compound & space group & system & functional & remark & result \\
\hline
Si & - & tin–zinc defect pair (Sn$_{Si}$–Zn$_{Si}$), N↑ − N↓ equivalent to 1 μB at q = -1 and 0 μB at q = -2 & DD-r²SCAN & - & mass-weighted displacement ΔQ between charge states -1 and -2 1.43 amu^½ Å; max. atomic displacement, -1/-2 0.07 Å \\
baddeleyite (ZrO$_2$) & - & hafnium–tantalum defect pair (Hf$_{Zr}$–Ta$_{Zr}$), charge 0, spin 1/2, about C1 symmetry, nucleus: Hf with 7 O at 2.05 to 2.26 Å, part of the defect, 3.45 Å from the atom with the most spin & HSE06 & - & net spin within the atom's Voronoi cell 0.000 electrons \\
clean m-HfO$_2$(001) & - & F atom (in C4F4; bonded to C; F-C 1.34 Å; one of 2 alike) of reacted hexafluorobutadiene (split into C4F4 (on Hf and O) and 2 × F (on Hf)), θ = 0.95 nm⁻² & r²SCAN+rVV10 & the surface is metastable, as it has a lower form; other products may be lower & perpendicular height above the outermost heavy atom of the adsorbate-free substrate 2.8 Å \\
Ga-Zn-O in the amorphous phase (Ga:Zn at. ratio 1:1) & - & O atom (bonded to 2 Ga and 2 Zn at 1.88 to 2.12 Å), pristine structure from quench run 4 & LAK on r²SCAN geometries & such values missed their lab check; a learned potential made the glass & ¹⁷O quadrupolar coupling constant C_Q 3.40 MHz \\
amorphous oxide with a metal composition of In:Ga:Zn = 2:1:3 & - & H atom (of a hydroxyl; nearest O at 0.980 and 2.34 Å; its O has Zn at 2.00 Å (which has 4 O), In at 2.14 Å (5 O), In at 2.15 Å (5 O); H at 1.58 Å) at an O vacancy with two H 3.6 and 3.9 Å away (charge +2; as one H on metal and a hydroxyl; the missing O was bonded to 1 In and 3 Zn; the metals nearest to the vacant site are Zn at 1.7 Å, Zn at 2.2 Å, Zn at 2.2 Å, In at 2.5 Å and Zn at 3.0 Å) & HSE06 on r²SCAN geometries & such values missed their lab check, which had only other elements; a learned potential made the glass & ²H quadrupole coupling constant C_Q 0.252 MHz; electric field gradient asymmetry parameter 0.04 \\
(101) surface of α-cristobalite SiO$_2$ with a single-silanol density of 4.9 nm⁻² & - & C atom (in C9H17N2O3Ti; bonded to 3 H and N; one of 4 alike) of the adsorbed product of the step O-Ti(C5H5)(NMe2)2* + O3 → O-Ti(NMe2)2(C5H5O3)* (earlier: TiCp(NMe2)3 binds at O-H and loses NMe2 as HNMe2), θ = 0.61 nm⁻² & HSE06 ΔSCF on r²SCAN+rVV10 geometries & its lab check passed, but had no case like this; the product may have lower forms & C 1s binding energy (referenced to the vacuum level of the adsorbate-free surface, calibrated to one measured line) 291.30 eV \\
Ru & P6$_3$/mmc, no. 194 & yttrium diffusion via vacancies, substitutional on the Ru site, paired with V_Ru & PBEsol on r²SCAN geometries & not checked against measurements & migration barrier within the (001) plane 2.44 eV; upper bound on the 3D migration barrier 2.46 eV; E$_b$(solute–vacancy), with E$_b$ > 0 for attraction 0.95 eV \\
out-diffusion of H toward the ferromagnetic Ni(111) surface & - & most weakly bound atom of a 10.5 atoms/nm² H adlayer (5 per cell), the rest remaining adsorbed, from its most stable site at a depth of 2.15–4.3 Å to its most stable subsurface site within 2.15 Å of the surface & rev-vdW-DF2 & not checked against measurements & ZPE-uncorrected overall barrier 0.44 eV; ZPE-corrected barrier minus uncorrected barrier 0.05 eV; attempt frequency at 300 °C 8.1e+12 s⁻¹ \\
amorphous oxide with a metal composition of In:Ga:Zn = 10:1:1 & - & O atom (bonded to 2 In and 1 Zn; 3.41 Å from the defect) at interstitial H (charge -1; as H on metal; nearest metals In at 1.8 Å, In at 2.6 Å, In at 2.9 Å, In at 3.0 Å and In at 3.1 Å) & HSE06 on r²SCAN geometries & such values missed their lab check; a learned potential made the glass; the structure isn't a minimum in HSE06; usually not the lowest form at this charge & ¹⁷O quadrupolar coupling constant C_Q -3.36 MHz \\
ordered Hf$_{0.5}$Zr$_{0.5}$O$_2$ & Pc, no. 7 & substitutional cobalt impurity at the hafnium site, polar orthorhombic phase, Hf and Zr in alternate (001) planes, charge -2, spin 3/2, about C1 symmetry, nucleus: O with 1 Zr at 2.05 Å, 1 Hf at 2.07 Å and 1 Co at 2.08 Å, 2.08 Å from the atom with the most spin & HSE06 & - & p contribution to the site's PAW-sphere spin magnetisation 0.023 electrons \\
Ge(100)-(2×1), with one H on each dimer atom & - & etch step (*Ge)2(*GeH)Ge• + COF2(g) → (*Ge)2(*GeH)GeF + COF(g) (the dangling bond taking F from COF2), 1.28 nm² cell & r²SCAN+rVV10 & - & length of the newly formed Ge–F bond in the product 1.77 Å \\
ZnO & - & silver–sulfur defect pair (Ag$_{Zn}$–S$_{O}$), charge 0, spin 1/2, about C3v symmetry, nucleus: S with 3 Zn at 2.27 Å and 1 Ag at 2.32 Å, part of the defect, 2.32 Å from the atom with the most spin & r²SCAN on HSE06 geometries & - & ³³S quadrupolar coupling constant C$_Q$ -17.6 MHz; net spin within the atom's Voronoi cell 0.297 electrons \\
lone W adatom on the Ir-alloyed Ta(110) surface, with Ir in 25% of top-layer sites & - & - & r²SCAN+rVV10 & this method missed its lab check on metal adatoms; the added element's arrangement is assumed & ΔE$_{ads}$ from the free atom (negative = exothermic) -6.601 eV \\
In-Ga-O in the amorphous phase (In:Ga at. ratio 1:5) & - & Ga atom (bonded to 5 O at 1.88 to 1.95 Å), pristine structure from quench run 8 & LAK on r²SCAN geometries & such values missed their lab check; a learned potential made the glass & C_Q (e²qQ/h) of ⁷¹Ga 18.2 MHz \\
In-Zn-O in the amorphous phase (In:Zn at. ratio 1:1) & - & O atom (bonded to 3 In; 3.16 Å from the defect) at interstitial H (charge -1; as a hydroxyl; nearest metals Zn at 2.5 Å, Zn at 2.5 Å, In at 2.6 Å, In at 2.9 Å and In at 3.1 Å) & r2SCAN & not checked against measurements; a learned potential made the glass; it may ionize in a larger cell; metals trap two of the electrons, and in HSE06 such forms are almost never as stable as charge +1; includes a lasting rearrangement of the glass; without the cell's charged background, about 0.2 eV higher per unit of positive charge; with the core hole its sign may differ & O 1s XPS binding energy shift (initial-state approximation) referenced to the mean of all O sites in the defect-free film -0.29 eV; initial-state O 1s core-level binding energy shift relative to the same atom in the defect-free structure -0.05 eV \\
hydrogen interstitial defect in a-Sn-Zn-O, Sn/Zn = 1/2 & - & -1 charge state, H coordinated by three Zn (1.65, 1.89, 2.23 Å) and 2.40 Å from the closest O & r2SCAN & a learned potential made the glass; this method's wavenumbers just missed their lab check & ω$_{max}$ of H (harmonic) 1385 cm-1; net Bader charge of H -0.45 e \\